Calculated properties

Calculations on CsFeOsSc4Te2 (Pmm2) with DFT-r2SCAN yield a compression modulus of 39 GPa.
With DFT-r2SCAN, we obtain for Na5P3Si (P21/c) a compression modulus of 33 GPa.
With DFT-r2SCAN, we obtain for N6Pt19Ti13 (Pm-3m) a compression modulus of 246 GPa.
With r2SCAN+U, we obtain for NiGe(OH)6 (P21) a compression modulus of 85 GPa.
Calculations on Mg5O9Zn4 (C2/m) with DFT-r2SCAN yield a compression modulus of 178 GPa.
With r2SCAN+rVV10, we obtain for Ba2NiH4 (Pnma) a compression modulus of 42 GPa.
Calculations on BiFeO4 (Pmc21) with r2SCAN+U yield a compression modulus of 66 GPa.
With r2SCAN+rVV10, we obtain for silver bismuth disulfide (Fd-3m) a compression modulus of 72 GPa.